First-principles data

r2SCAN ΔSCF run on amorphous InGaZnO4 quenched at 270 K/ps, In atom (with a share of the trapped electrons; neighbours O at 2.20, 2.23 and 2.25 Å; nearest metal Zn at 2.69 Å; 4.03 Å from the defect) at interstitial H (charge -1; as a hydroxyl; nearest metals Zn at 2.5 Å, Ga at 2.8 Å, In at 2.9 Å, Zn at 3.0 Å and Ga at 3.1 Å) (remark: not checked against measurements; a learned potential made the glass; metals trap two of the electrons, and in HSE06 such forms are almost never as stable as charge +1; includes a lasting rearrangement of the glass; without the cell's charged background, about 0.2 eV higher per unit of positive charge) finished: core-level In 3d binding-energy shift (relative to its element's mean in the defect-free film) = -0.23 eV
ωB97M-V//r2SCAN+rVV10 run on ZrCl4/α-MoO3(010) adsorption system, bare surface, coverage 0.77 × 10¹⁴ cm⁻², molecular state (remark: not checked against measurements) finished: adsorption energy (negative if bound) = -0.62 eV
ωB97M-V//ωB97X-D3(BJ) run on gaseous NiO(OH)⁻, anion of: hydroxooxonickel finished: ground-state spin multiplicity = 3
ωB97M-V//ωB97X-D3(BJ) run on gas-phase dissociation InCl(OH2)⁻ (in loosely held pieces) → In(OH2)⁻ (as loosely held pieces) + Cl (remark: not checked against measurements) finished: dissociation energy at 0 K = 4.67 eV
ωB97X-D3(BJ) run on gas-phase oxidative addition Ru(Me-amd)2(CO) + H2O → RuH(Me-amd)2(OH)(CO), Me-amd: N,N'-dimethylacetamidinate finished: Hirshfeld charge on the Ru in the product = 0.52 e
r2SCAN run on rock salt ZnO with Sr on 16.7% of the cation sites, stress-free, one quasi-random Zn40Sr8O48 cell (remark: the same calculation in r2SCAN+rVV10 missed its lab check) finished: energy relative to the wurtzite phase = 171.9 meV per formula unit
r2SCAN+rVV10 run on H-passivated Si(100)-2×1 surface made up of H–Si–Si–H dimers, band of the symmetric C-H stretch of CH3 bonded to Al (2 modes per cell) at the reacting site after the step Si-H* + AlMe3 → Si-AlMe2* + CH4, 1.2 nm² supercell (remark: not checked against measurements; this method's intensities are noisy on Si and Ge, and weak ones by twofold or more; the product may have lower forms) finished: infrared intensity (per cell, field normal to the surface) = 5.5 km/mol
r2SCAN on HSE06 geometries run on tetragonal SrTiO3, Ti-site vacancy, charge -1, spin 1/2, about C1 symmetry, nucleus: Sr with 12 O at 2.49 to 2.90 Å, 2.49 Å from the atom with the most spin (remark: this charge is never the stable one; the state is in doubt; some of the distortion may be the host's own; the isotropic part lacks core polarization) finished: isotropic ⁸⁷Sr hyperfine coupling a = 0.43 MHz, axial ⁸⁷Sr hyperfine coupling b (A∥ = a + 2b) = -0.35 MHz
ωB97M(2)//PBE0-D3(BJ) run on gas-phase reaction Sn(tBu)(NMe2)3 + NH3 → Sn(tBu)(NH2)(NMe2)2 + HNMe2 (remark: not checked against measurements) finished: reaction enthalpy at 298 K = -0.6 kJ/mol
r2SCAN run on tetragonal (P42/nmc) Hf0.5Zr0.5O2 with Sn on 12.5% of the cation sites, stress-free, one quasi-random Hf14Zr14Sn4O64 cell (remark: the same calculation in r2SCAN+rVV10 missed its lab check) finished: energy relative to the polar Pca21 phase = 41.9 meV per formula unit
PW6B95-D3(BJ)//ωB97X-D3(BJ) run on intermediate of the gas-phase ligand exchange Sc(MeCp)3 + AlH3 → ScH(MeCp)2 + AlH2(MeCp), singlet spin state, old bonds retained alongside the new (remark: not checked against measurements) finished: enthalpy at 298 K relative to the separated reactants = -130.5 kJ/mol
optB88-vdW//rev-vdW-DF2 run on reaction Ru(acac)2(CO)2(g) + 3 O2(g) → Ru(s) + 12 CO(g) + 7 H2(g), acac: acetylacetonate (remark: this method missed its lab check, putting depositions too far uphill) finished: electronic reaction energy = 3.49 eV, reaction free energy with each gas at 1 bar (200 °C) = -8.90 eV, reaction free energy with each gas at 1 bar (300 °C) = -11.05 eV, reaction free energy with each gas at 1 bar (400 °C) = -13.20 eV
r2SCAN+rVV10 with HSE06 band edges run on 2H-WSe2, Bi substitutional on W, growth conditions chosen to minimise the dopant's formation energy, chemical potentials of -1.09 eV (Bi) and -1.83 eV (W) referenced to the elements (remark: not checked against measurements) finished: formation energy with Fermi level at valence band top (charge +1) = 4.19 eV, formation energy with Fermi level at valence band top (charge -2) = 6.01 eV, formation energy with Fermi level at valence band top (charge -3) = 7.62 eV
r2SCAN run on CuAl2 (I4/mcm), dissolved Ir, rich limits set by the pure elements or spontaneous vacancies, ignoring other compounds (remark: this method missed its lab check; this route is in doubt) finished: equilibrium activation energy of diffusion by Al vacancies, from its most stable site (Cu-rich) = 2.95 eV, equilibrium activation energy of diffusion by Al vacancies, from its most stable site (Al-rich) = 3.92 eV
r2SCAN run on Al on N's site in a stack of monoclinic HfO2(010) between TiN(001) electrodes with 7.5 more O per nm², in the electrode's outer plane at interface 1, at a site bonded to 5 Ti, 9.4×10¹³ per cm² (remark: one site in one model; the defect moves or rebonds away from this site; includes another atom's leaving its site; includes a wider rearrangement of the stack; only its sign was checked against measurements) finished: shift of the electron barrier (positive if the effective work function rises) = -0.26 eV
r2SCAN run on α-quartz SiO2 (P3221), B substitutional on Si complexed with an As substitutional on Si, charge 0, C1 symmetry, local vibrational mode: the 2nd highest of 3, in a phonon gap (remark: its lab check passed, but had no case like this; the structure may be metastable in r2SCAN) finished: isotope shift of the harmonic wavenumber (¹⁰B in place of ¹¹B at the defect's B) = 3.7 cm-1, isotope shift of the harmonic wavenumber (¹⁸O in place of ¹⁶O at an O 1.73 Å from the defect's B) = -35.4 cm-1
ωB97M-V//ωB97X-D3(BJ) run on gas-phase dissociative ionization e⁻ + Mo(PhEt)(CO)2 → Mo(PhEt)(CO)⁺ + CO + 2 e⁻, PhEt: ethylbenzene (remark: not checked against measurements; far from the other functionals) finished: thermochemical threshold energy at 0 K = 8.00 eV
r2SCAN on r2SCAN+rVV10 geometries run on bare (111)-oriented iridium surface, intact adsorbed NH3, surface concentration Γ = 0.98 nm⁻² finished: work function with the adsorbate = 4.53 eV
RPBE//rev-vdW-DF2 run on reaction Nb(CH3)3Cl2(g) + 3 SiH4(g) → NbSi2(s) + SiCl2(g) + 9/2 H2(g) + 3 CH4(g) (remark: this method missed its lab check, putting depositions too far uphill) finished: electronic reaction energy = -3.13 eV, reaction free energy with each gas at 1 bar (200 °C) = -5.32 eV, reaction free energy with each gas at 1 bar (300 °C) = -5.78 eV, reaction free energy with each gas at 1 bar (400 °C) = -6.24 eV
PBE0-D3(BJ) run on gaseous Pd(EtCp)2 (remark: a ground state's spin is unsure) finished: dipole moment = 0.58 D, HOMO energy = -4.48 eV, computed HOMO-LUMO gap = 2.76 eV, zero-point energy = 730.2 kJ/mol, standard entropy at 298 K = 548 J/(mol K), harmonic wavenumber of the strongest infrared band = 3127 cm-1
rev-vdW-DF2 run on Ta((CH3)3CN)(N(CH3)2)3 adsorbed on Al-terminated Al3Ta(110) (remark: this method missed its lab check) finished: adsorption energy (negative if bound) = -2.58 eV, formation energy (against Ta(s), CH4(g), NH3(g) and H2(g)) = 5.18 eV
PBEsol run on 3C-SiC, Mo substitutional on C, q = +2, with off-site relaxation of the molybdenum atom (remark: from a small supercell, whose images affect the defect strongly) finished: distance from Mo to Si (the 3 nearest Si among the neighbors of Mo and of its starting site) = 2.26 Å, stretching force constant between Mo and Si (the 3 nearest Si among the neighbors of Mo and of its starting site) = 16.9 eV/Å², distance from Mo to C (the 3 nearest C among the neighbors of Mo and of its starting site) = 2.32 Å, stretching force constant between Mo and C (the 3 nearest C among the neighbors of Mo and of its starting site) = 5.5 eV/Å², distance from Mo to Si (the 4th nearest Si among the neighbors of Mo and of its starting site) = 2.72 Å, stretching force constant between Mo and Si (the 4th nearest Si among the neighbors of Mo and of its starting site) = 3.4 eV/Å²
optB88-vdW//rev-vdW-DF2 run on surface reaction CH3(ads) + O(ads) → CH2(ads) + OH(ads) on Mo(321) (remark: not checked against measurements) finished: reaction energy (each species adsorbed separately) = 0.76 eV
rev-vdW-DF2//r2SCAN+rVV10 run on W (110), bare, reaction Mo(PhEt)2 → C16H19Mo* + H* (by C-H scission; Mo(PhEt)2 = bis(ethylbenzene)molybdenum) at a full inhibitor layer of butylphosphonic acid (bound by BuPO3H2 → PC4H10O3* + ½ H2; 5.4 per nm²), less one molecule per cell,, 1.48 nm² surface unit cell (remark: not checked against measurements; the reference layer relaxed to a lower form) finished: reaction energy (from the separated reactants to the adsorbed products) = 1.71 eV